DFT results

According to LAK, Ti4Zr2HfN7 (R3m, No. 160) has a D(E) averaged from about 0.4 eV below to about 0.4 eV above E_F of 0.378 states/eV per atom. According to SevenNet-l3i5 (machine-learned potential), Al2InNiIr2Ti3 (Amm2, No. 38) has a K_0 of 153 GPa. At the HSEsol level, the (100) facet of CuAuYSi2 (I-4m2, No. 119) (film thickness 10.1 Å) (remark: doubtful: it includes the strain energy of another functional's geometry) shows an E_surf of 1.7 J/m². At the r2SCAN+D3(BJ) level, Al8Ga6Ba4SiGe (I-42m, No. 121) shows an enthalpy of mixing ΔH_mix from the P-4m2 end members Ba2Ga3Al4Ge and Ba2Ga3Al4Si of -0.421 meV per atom. According to WC, the (001) facet of Ni2Nb (I4/mmm, No. 139) (film thickness 15.6 Å) (remark: doubtful: the average over energy may be far from the value at the Fermi level itself, and can even change the other way) has a D(E) averaged from about 0.2 eV below to about 0.2 eV above E_F of 0.747 states/eV per atom. According to GGA-PBEsol, RbZnP (P63/mmc) has an average volume per atom of 25 Å3/atom. According to r2SCAN+D4, neutral P on the Ga site (PGa) in AlGaInP3 (P2_1, No. 4) (24-atom supercell, referenced to the pure elements) has an energy of formation of 2.9 eV. According to HSE12s, substitutional Rh on the Ir site (RhIr) in Cu3Ir4O12 (Im-3, No. 204) (sublattice concentration 1/8) (remark: doubtful: the cell isn't fully relaxed) has a D(E) averaged from about 0.4 eV below to about 0.4 eV above E_F of 0.081 states/eV per atom, a spin polarization near the Fermi level of -99.93 %, a net μ_spin per cell of 18 μ_B and a maximum site-projected spin moment of 0.921 μ_B. According to GGA-PBEsol, the (010) facet of VTaGe (Pnma, No. 62) (film thickness 5.1 Å) has a net spin moment of 0.2 μ_B/atom. At the DFT-LDA level, Ru2CaGeAs (I4mm, No. 107) (remark: doubtful: it includes the strain energy of another functional's geometry) shows an E_form of -0.6 eV atom⁻¹. According to GGA-PBEsol, the (100) facet of AlInSrTe4 (P4/nbm, No. 125) (film thickness 8.2 Å) has a conduction band minimum below the vacuum level of 4.1 eV. According to r2SCAN+rVV10, a neutral vacant Mo site (VMo) (next to 5 Se and 1 Te) in Mo3TaSe7Te (Cm, No. 8) (24-atom simulation cell) has a D(E) averaged from about 0.4 eV below to about 0.4 eV above E_F of 0.409 states/eV per atom.